Calculated properties

optB88-vdW on rev-vdW-DF2 geometries predicts that an ordered monolayer of the carboxylic acid C12H24O2 (R-COOH → RCOO* + ½ H2, R = undecyl) on pristine (110) face of RuAl (3.99 molecules per nm², 1 per cell) (remark: this kind of calculation missed its lab check; r2SCAN+rVV10's magnetism here may be an artefact; such changes were mostly too negative; noisy by about 0.05 eV) has a change in work function on coating of -0.98 eV.
rev-vdW-DF2 predicts that an ordered monolayer of the sulfonic acid C12H26O3S (R-SO3H → RSO3* + H*, R = dodecyl, H* on a surface anion) on pristine (100) face of MgO (3.25 molecules per nm², 2 per cell) (remark: this kind of calculation missed its lab check; such changes were mostly too negative) has a change in work function on coating (the step in the vacuum level, with no band bending) of 1.32 eV.
rev-vdW-DF2 gives an ordered monolayer of the phosphonic acid C10H6F17O3P (R-PO(OH)2 → RPO3H* + H*, R = 1H,1H,2H,2H-perfluorodecyl, H* on a surface anion) on bare wurtzite ZnO(10-10) (2.39 molecules per nm², 2 per cell) (remark: this kind of calculation missed its lab check; such changes were mostly too negative) a change in work function on coating (the step in the vacuum level, with no band bending) of 0.19 eV.
BEEF-vdW on rev-vdW-DF2 geometries predicts that an ordered monolayer of the phosphonic acid C11H23O3P (R-PO(OH)2 → RPO3H* + H*, R = undec-10-enyl, H* on a surface anion) on bare monoclinic WO3(001) (3.69 molecules per nm², 2 per cell) (remark: this kind of calculation missed its lab check; such changes were mostly too negative; protons moved, so the layer isn't quite the equation's product) has a change in work function on coating (the step in the vacuum level, with no band bending) of -1.76 eV.
optB88-vdW on rev-vdW-DF2 geometries gives an ordered monolayer of C6H6O (R-OH → RO* + ½ H2, R = phenyl) on bare Rh(111) surface (4.6 molecules per nm², 2 per cell) (remark: this kind of calculation missed its lab check; such changes were mostly too negative; noisy by about 0.05 eV) a change in work function on coating of -1.40 eV.
r2SCAN+rVV10 on rev-vdW-DF2 geometries predicts that an ordered monolayer of the carboxylic acid C5H10O2 (R-COOH → RCOO* + ½ H2, R = butyl) on bare Ru(10-10) (4.36 molecules per nm², 1 per cell) (remark: this kind of calculation missed its lab check; such changes were mostly too negative) has a change in work function on coating of -1.44 eV.
BEEF-vdW on rev-vdW-DF2 geometries predicts that an ordered monolayer of the aminosilane C10H12F5NSi (O-H* + R-SiMe2(NMe2) → O-SiMe2R* + HNMe2, R = pentafluorophenyl) on β-Si3N4(0001) with 6.0 OH and 6.0 NH per nm² (2 molecules per nm², 1 per cell) (remark: this kind of calculation missed its lab check; such changes were mostly too negative) has a change in work function on coating (the step in the vacuum level, with no band bending) of -0.52 eV.
rev-vdW-DF2 predicts that an ordered monolayer of the phosphonic acid C11H23O3P (R-PO(OH)2 → RPO3H* + ½ H2, R = undec-10-enyl) on bare Al(111) surface (3.63 molecules per nm², 1 per cell) (remark: this kind of calculation missed its lab check; such changes were mostly too negative; a thicker slab binds a little more weakly) has a change in work function on coating of -1.52 eV.
r2SCAN+rVV10 on rev-vdW-DF2 geometries predicts that an ordered monolayer of the thiol C4H10S (R-SH → RS* + ½ H2, R = butyl) on clean β-Mo2N(001) (5.54 molecules per nm², 1 per cell) (remark: this kind of calculation missed its lab check; r2SCAN+rVV10's magnetism here may be an artefact; such changes were mostly too negative) has a change in work function on coating of -1.30 eV.
rev-vdW-DF2 predicts that an ordered monolayer of the carboxylic acid C11H5F17O2 (R-COOH → RCOO* + H*, R = 1H,1H,2H,2H-perfluorodecyl, H* on a surface anion) on bare tetragonal SrTiO3(001), TiO2-ended (2.2 molecules per nm², 2 per cell) (remark: this kind of calculation missed its lab check; such changes were mostly too negative) has a change in work function on coating (the step in the vacuum level, with no band bending) of -0.28 eV.
BEEF-vdW on rev-vdW-DF2 geometries predicts that an ordered monolayer of the carboxylic acid C5H10O2 (R-COOH → RCOO* + ½ H2, R = butyl) on bare WC(0001), ending in W (5.47 molecules per nm², 2 per cell) (remark: this kind of calculation missed its lab check; such changes were mostly too negative; a carboxylate has bent over, and binds through its carbon too) has a change in work function on coating of -1.15 eV.
r2SCAN+rVV10 on rev-vdW-DF2 geometries predicts that an ordered monolayer of the carboxylic acid C8H8O2 (R-COOH → RCOO* + ½ H2, R = benzyl) on bare W(110) surface (4.72 molecules per nm², 2 per cell) (remark: this kind of calculation missed its lab check; such changes were mostly too negative; a carboxylate has bent over, and binds through its carbon too) has a change in work function on coating of -1.59 eV.
r2SCAN+rVV10 on rev-vdW-DF2 geometries predicts that an ordered monolayer of the thiol C12H10S (R-SH → RS* + ½ H2, R = biphenyl-4-yl) on bare Ir(111) surface (5.24 molecules per nm², 2 per cell) (remark: this kind of calculation missed its lab check; such changes were mostly too negative) has a change in work function on coating of -2.79 eV.
optB88-vdW on rev-vdW-DF2 geometries gives an ordered monolayer of the carboxylic acid C8H8O2 (R-COOH → RCOO* + ½ H2, R = benzyl) on bare Ag(111) surface (3.97 molecules per nm², 2 per cell) (remark: this kind of calculation missed its lab check; such changes were mostly too negative; noisy by about 0.05 eV) a change in work function on coating of -0.11 eV.
rev-vdW-DF2 predicts that an ordered monolayer of the carboxylic acid C11H5F17O2 (R-COOH → RCOO* + ½ H2, R = 1H,1H,2H,2H-perfluorodecyl) on bare Cu(110) (3.72 molecules per nm², 2 per cell) (remark: this kind of calculation missed its lab check; such changes were mostly too negative; a thicker slab binds a little more weakly) has a change in work function on coating of 1.38 eV.
r2SCAN+rVV10 on rev-vdW-DF2 geometries gives an ordered monolayer of the alkyne C10H18 (C-H* + R-C≡CH → C-CH=CHR*, R = octyl) on diamond(111) fully terminated by H, one H per top-layer C atom (3.65 molecules per nm², 1 per cell) (remark: this kind of calculation missed its lab check; such changes were mostly too negative) a change in work function on coating (the step in the vacuum level, with no band bending) of -0.40 eV.
optB88-vdW on rev-vdW-DF2 geometries gives an ordered monolayer of the alcohol C10H5F17O (R-OH → RO* + ½ H2, R = 1H,1H,2H,2H-perfluorodecyl) on pristine (100) face of TiN (3.74 molecules per nm², 2 per cell) (remark: this kind of calculation missed its lab check; such changes were mostly too negative; noisy by about 0.05 eV) a change in work function on coating of 1.96 eV.
rev-vdW-DF2 gives an ordered monolayer of the phosphonic acid C12H27O3P (R-PO(OH)2 → RPO3H* + H*, R = dodecyl, H* on a surface anion) on pristine (110) surface of rutile GeO2 (3.74 molecules per nm², 2 per cell) (remark: this kind of calculation missed its lab check; sensitive to the slab's thickness; such changes were mostly too negative) a change in work function on coating (the step in the vacuum level, with no band bending) of -2.05 eV.
optB88-vdW on rev-vdW-DF2 geometries predicts that an ordered monolayer of the carboxylic acid C5H10O2 (R-COOH → RCOO* + ½ H2, R = butyl) on bare CoSi2(111), ending in a Si-Co-Si trilayer (5.47 molecules per nm², 2 per cell) (remark: this kind of calculation missed its lab check; such changes were mostly too negative; noisy by about 0.05 eV; includes a rearrangement of the surface) has a change in work function on coating of -2.98 eV.
BEEF-vdW on rev-vdW-DF2 geometries predicts that an ordered monolayer of the sulfonic acid C6H6O3S (R-SO3H → RSO3* + H*, R = phenyl, H* on a surface anion) on pristine (110) surface of rutile SnO2 (2.33 molecules per nm², 1 per cell) (remark: this kind of calculation missed its lab check; sensitive to the slab's thickness; such changes were mostly too negative) has a change in work function on coating (the step in the vacuum level, with no band bending) of -1.38 eV.
r2SCAN+rVV10 on rev-vdW-DF2 geometries gives an ordered monolayer of the phosphonic acid C18H39O3P (R-PO(OH)2 → RPO3* + H2, R = octadecyl) on bare Au(111) surface (3.92 molecules per nm², 2 per cell) (remark: this kind of calculation missed its lab check; such changes were mostly too negative; without the herringbone reconstruction) a change in work function on coating of 0.27 eV.
rev-vdW-DF2 gives an ordered monolayer of the carboxylic acid C13H26O2 (R-COOH → RCOO* + H*, R = dodecyl, H* on a surface anion) on bare β-Ga2O3(010) (2.91 molecules per nm², 2 per cell) (remark: this kind of calculation missed its lab check; such changes were mostly too negative) a change in work function on coating (the step in the vacuum level, with no band bending) of -1.51 eV.
rev-vdW-DF2 predicts that an ordered monolayer of the alkene C13H27N (Si-H* + R-CH=CH2 → Si-CH2CH2R*, R = 11-aminoundecyl) on Si(111), with one H on each top Si atom (5.21 molecules per nm², 2 per cell) (remark: this kind of calculation missed its lab check; such changes were mostly too negative) has a change in work function on coating (the step in the vacuum level, with no band bending) of -1.69 eV.
optB88-vdW on rev-vdW-DF2 geometries predicts that an ordered monolayer of the thiol C6HF5S (R-SH → RS* + H*, R = pentafluorophenyl, H* on a surface anion) on bare monoclinic ZrO2(-111) (3.38 molecules per nm², 3 per cell) (remark: this kind of calculation missed its lab check; such changes were mostly too negative) has a change in work function on coating (the step in the vacuum level, with no band bending) of 0.96 eV.